{"formula": "the gas-phase dissociative ionization e⁻ + GaH2(NMe3) → GaH2⁺ + NMe3 + 2 e⁻", "xc": "CCSD(T)//ωB97X-D3(BJ)", "remark": "not checked against measurements", "E_th (thermochemical, 0 K) [eV]": 8.01}
{"formula": "dipolar dissociation (DD) channel e⁻ + AlH2(NH2) → H⁻ + [AlH(NH2)]⁺ + e⁻ (gas phase)", "xc": "ωB97M-V//ωB97X-D3(BJ)", "remark": "not checked against measurements", "E_th (thermochemical, 0 K) [eV]": 9.67}
{"formula": "dissociative electron attachment to gas-phase WOF yielding O⁻ and WF", "xc": "r2SCAN-D4//ωB97X-D3(BJ)", "remark": "not checked against measurements", "E_th (thermochemical, 0 K) [eV]": 6.34}
{"formula": "gas-phase dissociative ionization e⁻ + SnMe3Br → SnMe2Br⁺ + CH3 + 2 e⁻", "xc": "B2GP-PLYP-D3(BJ)//ωB97X-D3(BJ)", "remark": "not checked against measurements", "E_th (thermochemical, 0 K) [eV]": 9.73}
{"formula": "dissociative electron ionisation of an isolated MoCl2(CO)2 molecule into MoCl2(CO)⁺, neutral CO and 2 outgoing electrons", "xc": "r2SCAN-D4//ωB97X-D3(BJ)", "remark": "not checked against measurements", "E_th (thermochemical, 0 K) [eV]": 10.27}
{"formula": "electron-attachment-induced CO loss from gas-phase ZnCl2(CO) giving ZnCl2⁻", "xc": "B2GP-PLYP-D3(BJ)//ωB97X-D3(BJ)", "remark": "not checked against measurements", "E_th (thermochemical, 0 K) [eV]": -0.91}
{"formula": "gas-phase reaction e + InF2Br → InF2 + Br⁺ + 2e", "xc": "B2GP-PLYP-D3(BJ)//ωB97X-D3(BJ)", "remark": "not checked against measurements", "E_th (thermochemical, 0 K) [eV]": 14.78}
{"formula": "electron-impact fragmentation of MnI(CO) gas into the anion MnI⁻ and the cation CO⁺", "xc": "ωB97M-V//ωB97X-D3(BJ)", "remark": "not checked against measurements", "E_th (thermochemical, 0 K) [eV]": 13.13}
{"formula": "the gas-phase ion-pair formation e⁻ + Mo(EtCp)(CO)2 → Mo(EtCp)(CO)⁻ + CO⁺ + e⁻", "xc": "B2GP-PLYP-D3(BJ)//ωB97X-D3(BJ)", "remark": "not checked against measurements; a ground state's spin is unsure; spin-contaminated; an electronic state is unsure", "E_th (thermochemical, 0 K) [eV]": 15.57}
{"formula": "gas-phase dissociative ionization e⁻ + TaCl3(OMe) → TaCl3⁺ + OCH3 + 2 e⁻", "xc": "B2GP-PLYP-D3(BJ)//ωB97X-D3(BJ)", "remark": "not checked against measurements", "E_th (thermochemical, 0 K) [eV]": 12.13}
{"formula": "gas-phase dissociative electron attachment e⁻ + GaMe2(SH) → GaMe2 + SH⁻", "xc": "PBE0-D3(BJ)//ωB97X-D3(BJ)", "remark": "not checked against measurements", "E_th (thermochemical, 0 K) [eV]": 1.58}
{"formula": "gas-phase ion-pair formation e⁻ + Hf(MeCp)(NMe2)2 → Hf(NMe2)2⁺ + MeCp⁻ + e⁻", "xc": "PBE0-D3(BJ)//ωB97X-D3(BJ)", "remark": "not checked against measurements", "E_th (thermochemical, 0 K) [eV]": 8.24}
{"formula": "gas-phase dissociative electron attachment e⁻ + Me-amd → CH3NC(CH3)NCH2 + H⁻", "case": "parent molecule: the neutral radical of the N,N'-dimethylacetamidinato ligand", "xc": "B2GP-PLYP-D3(BJ)//ωB97X-D3(BJ)", "remark": "not checked against measurements", "E_th (thermochemical, 0 K) [eV]": 1.08}
{"formula": "dissociative electron attachment to gas-phase GeF3Br yielding F⁻ and GeF2Br", "xc": "PBE0-D3(BJ)//ωB97X-D3(BJ)", "remark": "not checked against measurements", "E_th (thermochemical, 0 K) [eV]": 1.76}
{"formula": "dissociative electron attachment to gas-phase BHBr2 yielding Br⁻ and BHBr", "xc": "r2SCAN-D4//ωB97X-D3(BJ)", "remark": "not checked against measurements", "E_th (thermochemical, 0 K) [eV]": 1.00}
{"formula": "gas-phase dissociative electron attachment e⁻ + Rh(OMe) → Rh⁻ + OCH3", "xc": "r2SCAN-D4//ωB97X-D3(BJ)", "remark": "not checked against measurements; an atom's spin-orbit lowering may be too small", "E_th (thermochemical, 0 K) [eV]": 1.51}